{"formula": "α-cristobalite SiO2(101) surface with 4.9 single silanol groups per nm²", "case": "band of the Si-O stretch of OH bonded to Ru and Si (one mode per cell) at the reacting site after the step O-Ru(C5H5)(CO)2* + H2O → O-Ru(OH)(CO)2* + CpH (earlier: RuCpEt(CO)2 binds at O-H and loses Et as C2H6), cell area 1.6 nm²", "xc": "rev-vdW-DF2", "remark": "such values missed their lab check in r2SCAN+rVV10; the product may have lower forms", "harmonic wavenumber [cm-1]": 800}